At the GFN1-xTB (tight binding) level, a neutral Si vacancy (site 4 of 4) in GeSi2 [Amm2] (36-atom cell) shows a calculated gap between filled and empty levels of 0.000 eV.